r2SCAN+U+rVV10 predicts that Cs3FeI5 (Cmmm) has an average volume per atom of 44.7 Å³ per atom.